First-principles data

* cubic Al<sub>2</sub>Lu intermetallic [Fd-3m], vacancies created by randomly removing Lu atoms, concentration 18% on the lutetium sublattice, 5.9 per 100 sites overall: DFT-PBEsol smallest nearest-neighbour separation between lutetium atoms 3.30 Å, minimum Lu–Al nearest-neighbor distance 3.08 Å, smallest nearest-neighbour separation between aluminum atoms 2.65 Å